Computed values

orthorhombic TmCoGe₂ (space group Cmcm, No. 63); DFT-r2SCAN; interband ε2 (3 eV) 13; interband ε2 (5 eV) 11
orthorhombic Sr₆MgAg₅ (space group Immm, No. 71); DFT-r2SCAN; interband ε2 (3 eV) 6.3; interband ε2 (5 eV) 3.2
cubic Sr₂TiIrO₆ (space group Fm-3m, No. 225); DFT-r2SCAN; interband ε2 (3 eV) 7.2; interband ε2 (5 eV) 5.4
Ba2La4Sb3O2 (space group I4/mmm); r2SCAN+rVV10; interband ε2 (3 eV) 9.5; interband ε2 (5 eV) 7.0
tetragonal CoRu₂Al₃ (space group P4/mmm, No. 123); DFT-r2SCAN; interband ε2 (3 eV) 9.9; interband ε2 (5 eV) 5.7
orthorhombic Cd₂OSe (space group Cmc2₁, No. 36); DFT-r2SCAN; interband ε2 (0.5 eV) 1.3; interband ε2 (0.75 eV) 1.1; interband ε2 (1 eV) 1.5; interband ε2 (1.25 eV) 1.7; interband ε2 (1.5 eV) 1.8; interband ε2 (2 eV) 1.9
orthorhombic Mg₅ZrAu₆ (space group Immm, No. 71); DFT-r2SCAN; interband ε2 (3 eV) 7.9; interband ε2 (5 eV) 4.2
TiNbCAs (space group P63mc); DFT-r2SCAN; interband ε2 (0.5 eV) 63; interband ε2 (0.75 eV) 49; interband ε2 (1 eV) 40; interband ε2 (1.25 eV) 32; interband ε2 (1.5 eV) 27; interband ε2 (2 eV) 18
orthorhombic CaCoPt₂Si₂ (space group Cmmm, No. 65); DFT-r2SCAN; interband ε2 (0.5 eV) 30; interband ε2 (0.75 eV) 25; interband ε2 (1 eV) 17; interband ε2 (1.25 eV) 15; interband ε2 (1.5 eV) 16; interband ε2 (2 eV) 13
orthorhombic LaCu₂Al₁₀ (space group Fmmm, No. 69); DFT-r2SCAN; interband ε2 (3 eV) 15; interband ε2 (5 eV) 4.8
rhombohedral Mg₂Pd₄CuSb (space group R-3m, No. 166); DFT-r2SCAN; interband ε2 (0.5 eV) 65; interband ε2 (0.75 eV) 58; interband ε2 (1 eV) 31; interband ε2 (1.25 eV) 18; interband ε2 (1.5 eV) 16; interband ε2 (2 eV) 12
monoclinic RuSe₂ (space group C2/m, No. 12); r2SCAN+rVV10; interband ε2 (0.5 eV) 1.8; interband ε2 (0.75 eV) 12; interband ε2 (1 eV) 13; interband ε2 (1.25 eV) 13; interband ε2 (1.5 eV) 16; interband ε2 (2 eV) 17